rhombohedral SnPt$_{2}$Se$_{6}$ (space group R$\bar{3}$, #148), neutral Se-on-Sn antisite defect, 36-atom cell, from the pure elements by PET-MAD-S 1.6 (machine-learned potential) (remark: doubtful: it includes the strain energy of another functional's geometry) => energy of formation 1.91 eV
monoclinic Sn$_{2}$GeSiO$_{8}$ (space group P2/m, #10), neutral Si-on-Ge antisite defect, 48-atom cell, from the pure elements by PBEsol (remark: doubtful) => energy of formation -2.62 eV
L12 MnPt3 (space group Pm-3m), neutral Pt-on-Mn antisite, 32-atom cell, Mn-rich by PET-OMat-S (machine-learned potential) => energy of formation 2.07 eV
hexagonal ordered W$_{0.5}$Mo$_{0.5}$O$_{2}$ (space group P$\bar{6}$m2, #187), neutral Mo self-interstitial, 24-atom cell, from the pure elements by LDA (remark: doubtful: it includes the strain energy of another functional's geometry) => energy of formation 3.99 eV
Cu2InAlO4 (space group P-3m1), neutral Cu vacancy, 32-atom cell, from the pure elements by PBE => energy of formation 1.08 eV
Hf$_{2}$ZrSe$_{5}$Te, neutral Zr-on-Se antisite defect (site 4 of 5) in a sheet, 27-atom cell, from the pure elements by PET-OMat-S (machine-learned potential) => energy of formation 4.37 eV
trigonal Pd$_{2}$Si (space group P31m, #157), neutral Si-on-Pd antisite defect (4-fold site), 27-atom cell, Pd-rich by PBEsol (remark: doubtful: it includes the strain energy of another functional's geometry) => energy of formation 4.87 eV
tetragonal HfZrSi$_{2}$O$_{8}$ (space group I$\bar{4}$, #82), neutral Si vacancy defect (site 1 of 2), 24-atom cell, from the pure elements by SevenNet-l3i5 (machine-learned potential) => energy of formation 13.73 eV
rhombohedral ordered Sc$_{0.5}$In$_{0.5}$N (space group R$\bar{3}$m, #166), neutral In vacancy defect, 28-atom cell, from the pure elements by r²SCAN => energy of formation 5.23 eV
triclinic Ga$_{10}$AlInP$_{10}$As$_{2}$ (space group P1, #1), neutral P self-interstitial, 24-atom cell, from the pure elements by SevenNet-0+D3(BJ) (machine-learned potential) => energy of formation 0.89 eV
monoclinic ordered Ga$_{0.8}$Al$_{0.2}$As (space group Cm, #8), neutral As vacancy defect (site 2 of 5), 30-atom cell, from the pure elements by PBE => energy of formation 3.38 eV
HfZrSnSe$_{6}$, neutral Hf-on-Zr antisite defect in a sheet, 36-atom cell, from the pure elements by SevenNet-0 (machine-learned potential) => energy of formation -0.05 eV
WSSe, neutral W vacancy defect in a sheet, 36-atom cell, from the pure elements by PBE (remark: doubtful: it includes the strain energy of another functional's geometry) => energy of formation 5.71 eV
tetragonal GeSi$_{5}$ (space group I$\bar{4}$m2, #119), neutral Cu interstitial defect, 30-atom cell, Ge-rich by PBE (remark: doubtful: it includes the strain energy of another functional's geometry) => energy of formation 1.76 eV
Zn6S5Se (space group P3m1), neutral Zn vacancy (site 4 of 6), 36-atom cell, from the pure elements by PBE => energy of formation 4.06 eV
hexagonal RuPt (space group P$\bar{6}$m2, #187), neutral N interstitial defect, 36-atom cell, Pt-rich by PBEsol (remark: doubtful) => energy of formation 1.02 eV
MnBi$_{2}$Te$_{4}$, neutral Mn vacancy defect in a sheet, under +0.8% of biaxial strain in its plane, 28-atom cell, from the pure elements by PBEsol (remark: doubtful) => energy of formation 0.05 eV
orthorhombic ordered Sn$_{0.5}$Si$_{0.5}$O$_{2}$ (space group Cmmm, #65), neutral Si vacancy defect, 24-atom cell, from the pure elements by PBEsol => energy of formation 13.51 eV
IrNiAs (space group P4/nmm), neutral Ir-on-As antisite, 24-atom cell, from the pure elements by PBEsol => energy of formation 3.12 eV
cubic BaZrO$_{3}$ (space group Pm$\bar{3}$m, #221), neutral O vacancy defect, 40-atom cell, from the pure elements by SCAN (remark: doubtful: it includes the strain energy of another functional's geometry) => energy of formation 7.22 eV
orthorhombic MgGaAlO$_{4}$ (space group Imma, #74), neutral O vacancy defect (next to 1 Al, 2 Ga and 1 Mg), 28-atom cell, from the pure elements by SevenNet-l3i5 (machine-learned potential) => energy of formation 6.05 eV
orthorhombic LaTaO$_{4}$, neutral H interstitial defect, 24-atom cell, from the pure elements by PBE (remark: doubtful: it includes the strain energy of another functional's geometry) => energy of formation 1.39 eV
trigonal NbFeB (space group P31m, #157), neutral B vacancy defect (6-fold site), 27-atom cell, from the pure elements by PBE (remark: doubtful: it includes the strain energy of another functional's geometry) => energy of formation 1.87 eV
hexagonal TaSiC$_{2}$ (space group P6$_{3}$mc, #186), neutral Si-on-Ta antisite defect, 32-atom cell, from the pure elements by revPBE (remark: doubtful: it includes the strain energy of another functional's geometry) => energy of formation -0.09 eV
monoclinic NbS$_{2}$Cl$_{2}$ (space group C2/m, #12), neutral S-on-Cl antisite defect, 30-atom cell, from the pure elements by PET-OMat-S+D3(BJ) (machine-learned potential) => energy of formation 1.60 eV
Ga6P5As (space group P3m1), neutral P vacancy (site 3 of 5), 36-atom cell, from the pure elements by MACE-MPA-0+D3(BJ) (machine-learned potential) => energy of formation 2.80 eV
monoclinic Si$_{3}$CO$_{8}$ (space group C2, #5), neutral O vacancy defect (site 1 of 4), 24-atom cell, from the pure elements by MACE-MPA-0+D3(BJ) (machine-learned potential) => energy of formation 5.59 eV
triclinic HfNbTi$_{2}$O$_{8}$ (space group P1, #1), neutral Ti self-interstitial, 36-atom cell, from the pure elements by r²SCAN (remark: doubtful: it includes the strain energy of another functional's geometry) => energy of formation 0.40 eV
anatase-type ZrO2 (space group I41/amd), neutral O vacancy, 30-atom cell, O-rich by SevenNet-l3i5 (machine-learned potential) => energy of formation 6.22 eV
zinc-blende InP (space group F-43m), neutral P interstitial, 32-atom cell, In-rich by PBEsol => energy of formation 3.55 eV
orthorhombic ordered Hf$_{0.75}$Zr$_{0.25}$O$_{2}$ (space group Amm2, #38), neutral Hf vacancy defect (site 1 of 2), 24-atom cell, from the pure elements by r²SCAN => energy of formation 17.16 eV
MgSO4 (space group Cmcm), neutral S vacancy, 36-atom cell, from the pure elements by r²SCAN => energy of formation 9.90 eV